First-principles data

cesium hexafluorosilicate (Fm-3m, No. 225), (1 1 0) facet, thickness t = 6.3 Å; r2SCAN+rVV10; ionization potential: 8.17 eV
antifluorite potassium sulfide, (1 1 1) facet, thickness t = 4.2 Å; DFT (LDA); electron affinity: 1.43 eV
TaMoS2Te2 (P-6m2, No. 187), tungsten substitutional on molybdenum, 1 in every 4 substituted; PBE+D3(BJ); substitution energy: 0.18 eV
Pt2Al9 (P2_1/c, No. 14); DFT-PBEsol; density of states within about 0.4 eV of the Fermi level: 0.272 states/eV per atom
NiSi (Pmmn), (100) surface, 10.4 Å film; DFT-PBEsol; computed band gap: 0.00 eV [lab value: bulk NiSi (Pnma): band gap 0 eV (metallic, no gap)]
chromium silicon telluride (R-3, No. 148), ultrathin sheet, 2-layer; PBE+D3(BJ); electron effective mass: 0.61 m_e
Ge7C (C2/m, No. 12), neutral carbon self-interstitial, supercell of 32 atoms, under carbon-rich conditions; PET-OMat-S (machine-learned potential); formation energy: 2.33 eV
θ-CuGa2 (P4/mmm, No. 123), (0 0 1) facet, thickness t = 11.5 Å; rSCAN; density of states within about 0.2 eV of the Fermi level: 0.376 states/eV per atom